DFT results

compound; system; theory; remark; result
gadolinium–scandium co-doped tetragonal HfO2 (P42/nmc), on 3.12% and 3.12% of cation sites respectively, with 1.56% of O sites vacant as compensation; zero stress, one Hf30GdScO63 special quasirandom structure (SQS); DFT-LDA; "the same calculation in r2SCAN+rVV10 missed its lab check; the tetragonal cell is distorted, and is tetragonal only on average"; "mean static permittivity (at fixed strain) 36.2; lowest principal static permittivity (at fixed strain) 20.7; middle principal static permittivity (at fixed strain) 39.4; highest principal static permittivity (at fixed strain) 48.6"
charge-compensated La/Ce co-doped polar orthorhombic ZrO2 (Pca2_1) with La on 6.25% and Ce on 3.12% of cation sites and vacancies on 1.56% of O sites; zero stress, one Zr29La2CeO63 special quasirandom structure (SQS); r2SCAN meta-GGA; -; "mean static permittivity (at fixed strain) 28.1; static permittivity along the long axis a (at fixed strain) 23.3; static permittivity along b (at fixed strain) 29.3; static permittivity along the polar axis c (at fixed strain) 31.6"
charge-compensated Al/Si co-doped polar orthorhombic Hf0.5Zr0.5O2 (Pca2_1) with Al on 6.25% and Si on 3.12% of cation sites and vacancies on 1.56% of O sites; zero stress, one Zr15Hf14Al2SiO63 special quasirandom structure (SQS); HSE06 hybrid DFT; the polar phase is strongly distorted; "mean static permittivity (at fixed strain) 27.4; static permittivity along the long axis a (at fixed strain) 19.5; static permittivity along b (at fixed strain) 27.8; static permittivity along the polar axis c (at fixed strain) 35.0"
polar o-ZrO2 with 3.12% of the cations replaced by Ba and 1.56% of the O sites left vacant as compensation; (001) film, 0% biaxial strain, one Zr31BaO63 SQS; DFT (PBEsol); not checked against measurements; "mean static permittivity (at fixed strain) 26.7; static permittivity normal to the film (at fixed strain) 28.5; mean optical permittivity 5.48; static permittivity along the long axis a (at fixed strain) 23.2; static permittivity along b (at fixed strain) 28.3; static permittivity along the polar axis c (at fixed strain) 28.5"
perovskite BaTiO3 with 3 Ti replaced by Zr in a supercell of 8 formula units; one quasi-random cell, stress-free, space group Cm, pseudocubic axes a ≤ b ≤ c, single domain at 0 K and fixed strain; DFT-LDA; "the same calculation in r2SCAN+rVV10 missed its lab check; the cell is polar, so this may be a frozen ferroelectric's response"; "mean static permittivity 55.4; static permittivity along a 62.6; static permittivity along b 51.8; static permittivity along c 51.8"
tetragonal (P42/nmc) HfO2 with Sc on 6.25% of the cation sites and compensating vacancies on 1.56% of the O sites; clamped to the polar phase's (001) plane at 0% biaxial strain, in its own lowest orientation, one quasi-random Hf30Sc2O63 cell; DFT-LDA; "the same calculation in r2SCAN+rVV10 missed its lab check; the tetragonal cell is distorted, and is tetragonal only on average"; "mean static permittivity (at fixed strain) 28.0; static permittivity normal to the film (at fixed strain, with its fourfold axis in the film's plane) 32.3; lowest principal static permittivity (at fixed strain) 20.1; middle principal static permittivity (at fixed strain) 31.5; highest principal static permittivity (at fixed strain) 32.5"
anatase-phase TiO2; single-domain (101) film, +0.5% epitaxial strain, C2/m phase, parent anatase axes, T = 0 K, fixed strain; r2SCAN+rVV10 with PBEsol's Born charges and ε∞; this method missed its lab check; "mean static permittivity 49.3; static permittivity normal to the film 51.4; static permittivity along a 56.1; static permittivity along b 63.7; static permittivity along c 28.1"
tetragonal (P42/nmc) HfO2; clamped to the polar phase's (011) plane at -3% biaxial strain, in its own lowest orientation; r2SCAN+rVV10; "this method missed its lab check; the tetragonal cell is distorted, and is tetragonal only on average"; "mean static permittivity (at fixed strain) 17.6; static permittivity normal to the film (at fixed strain, with its fourfold axis at about 45° to the film's normal) 13.8; lowest principal static permittivity (at fixed strain) 12.9; middle principal static permittivity (at fixed strain) 19.0; highest principal static permittivity (at fixed strain) 21.0"
RP-phase Ba3Hf2O7; (001) film at +2% biaxial strain, space group Cmcm, the ideal Ruddlesden-Popper cell's axes a ≤ b, single domain at 0 K and fixed strain; DFT (PBEsol); "not checked against measurements; functionals give different space groups"; "mean static permittivity 55.2; static permittivity normal to the film 20.8; static permittivity along a 72.4; static permittivity along b 72.4; static permittivity along c 20.8"
o-HfO2 (Pca2₁, polar) with 4.69% of O sites vacant and uncompensated; fully relaxed Hf32O61 supercell; HSE06 hybrid DFT; not checked against measurements; "mean static permittivity (at fixed strain) 21.1; mean optical permittivity 4.94; static permittivity along the long axis a (at fixed strain) 19.0; static permittivity along b (at fixed strain) 22.8; static permittivity along the polar axis c (at fixed strain) 21.5"
polar o-ZrO2 with 3.12% of the cations replaced by Mg and 1.56% of the O sites left vacant as compensation; (001) film, -1% biaxial strain, one Zr31MgO63 SQS; r2SCAN+rVV10; not checked against measurements; "mean static permittivity (at fixed strain) 24.1; static permittivity normal to the film (at fixed strain) 27.1; mean optical permittivity 4.98; static permittivity along the long axis a (at fixed strain) 20.4; static permittivity along b (at fixed strain) 24.8; static permittivity along the polar axis c (at fixed strain) 27.1"
Ge-doped monoclinic Hf0.5Zr0.5O2 (P21/c) with 6.25% of cation sites substituted; on a (111) polar-phase template at +2% epitaxial strain, in its own energetically favored orientation, one Hf15Zr15Ge2O64 quasirandom configuration; DFT (PBEsol); not checked against measurements; "mean static permittivity (at fixed strain) 20.7; static permittivity normal to the film (at fixed strain, with its long axis at about 55° to the film's normal, its twofold axis at about 55° to the film's normal and the normal within its obtuse angle) 21.1; mean optical permittivity 5.27; lowest principal static permittivity (at fixed strain) 17.1; middle principal static permittivity (at fixed strain) 22.0; highest principal static permittivity (at fixed strain) 23.1"